Computed values

With PBEsol ΔSCF on r2SCAN+rVV10 geometries, we obtain for a Sn atom (in C4H13N2OSn; bonded to O and 2 N, and to 3 O of the surface) of the adsorbed product of the step O-Sn(NMe2)3* + H2O → O-Sn(NMe2)2(OH)* + HNMe2 (earlier: Sn(NMe2)4 binds at O-H and loses NMe2 as HNMe2) on amorphous InGaZnO4 with 6.9 OH per nm² (coverage 0.86 per nm²) (remark: not checked against measurements; one small patch, and a learned potential made the glass; the surface is metastable, as it has a lower form; the product may have lower forms) a core-level Sn 3d5/2 binding-energy shift (relative to Sn bonded to 4 N in gaseous Sn(NMe2)4) of -0.74 eV.